First-principles data

yttrium orthovanadate (I4<sub>1</sub>/amd, #141); r²SCANh; calculated smallest direct gap 4.204 eV [measured: band gap 3.8 eV]
YMn2GeSi (I4mm); r2SCAN; net moment 0.87 μB per atom